According to GGA-PBEsol, Hg8N4ICl3 (P-3m1) has an effective mass of electrons of 0.31 m0.

According to LDA, Hf2Pt2GaBi (I-42d) has an effective mass of electrons of 0.69 m0.

According to HSE12s, ZnAlAsSe (R3m) has an effective mass of electrons of 0.15 m0.

According to mBEEF, ordered Sr0.5Ca0.5TiO3 (I-42m) has an effective mass of electrons of 0.81 m0.

At the r²SCAN+rVV10 level, VCoSi (R-3m) (remark: doubtful: the gap is so narrow that the bands may be inverted) shows an effective mass of electrons of 4.35 m0.

According to r²SCAN+D3(BJ), Si3GeS8 (P1) has an effective mass of electrons of 1.00 m0.

At the HSE level, barium hafnium sulfide (BaHfS3) (R-3c) shows an effective mass of electrons of 0.33 m0.

At the PBEsol+U level, Cd4ZnSeTe4 (I-4m2) shows an effective mass of electrons of 0.05 m0.

According to WC, LuSbO4 (P4/nbm) has an effective mass of electrons of 0.31 m0.

At the rMS-RPBEl level, Cu2AgInTiSe4 (P-42m) shows an effective mass of electrons of 0.80 m0.

At the HISS level, ordered In0.8Ga0.2P0.2Sb0.8 (Cm) shows an effective mass of electrons of 0.04 m0.

At the optB88-vdW level, a 2D form of MgTeMoO6 (P2_12_12) (1 ML) shows an effective mass of electrons of 1.11 m0.

At the HSE level, ordered CsRhSe1.5S0.5 (Cm) (remark: doubtful) shows an effective mass of electrons of 0.33 m0.

At the HSEsol level, a sheet of WMoS3Se (C2/m) (3 layers) shows an effective mass of electrons of 0.43 m0.

At the TASK level, MgNbRuAl (F-43m) shows an effective mass of electrons of 0.30 m0.

At the LDA level, ordered Au2MgSi0.5Ge0.5S3Se (Cm) shows an effective mass of electrons of 0.39 m0.

According to HSE, Fr2TaOCl5 (I4mm) has an effective mass of electrons of 1.85 m0.

According to HISS, a 2D form of ScSeCl (Pmmn) (3-layer slab) has an effective mass of electrons of 2.86 m0.

According to MS-B86bl, Cs2PbF2Cl2 (I4/mmm) has an effective mass of electrons of 0.57 m0.

According to rVV10, ordered HfS1.75Se0.25 (Cm) (remark: doubtful) has an effective mass of electrons of 0.60 m0.

According to rVV10, a 2D form of ordered GaTe0.5Se0.5 (Pnma) (2-layer slab) has an effective mass of electrons of 0.12 m0.

According to LDA+U, calcium pyrovanadate (Ca2V2O7) (C2/m) has an effective mass of electrons of 1.81 m0.

At the GGA-PBEsol level, ordered Ba0.25Ca0.75MgPH (I4mm) shows an effective mass of electrons of 0.39 m0.

At the HISS level, Li3Hg2In3S8 (P-4) shows an effective mass of electrons of 0.25 m0.

At the PBEsol+D3(BJ) level, gallium sesquiselenide (Ga2Se3) (C2/m) shows an effective mass of electrons of 0.15 m0.

At the optB88-vdW level, LuScCl4Br2 (C2) shows an effective mass of electrons of 1.37 m0.

At the HLE17 level, CoRhTe2Br2 (Pm) (remark: doubtful) shows an effective mass of electrons of 0.96 m0.

According to GLLB-SC, ZrSn3S7Se (Pm) has an effective mass of electrons of 0.54 m0.

At the LDA level, CsGaO2 (C2/m) shows an effective mass of electrons of 0.28 m0.

According to HSE, Ca2Pb2Te3S (I4/mmm) has an effective mass of electrons of 0.14 m0.

At the r²SCAN level, ordered Ba0.5Sr0.5Sn2O3 (Amm2) shows an effective mass of electrons of 0.21 m0.

At the rVV10 level, a 2D form of Mo3S3SeTe2 (Cm) (1 ML) (remark: doubtful) shows an effective mass of electrons of 0.73 m0.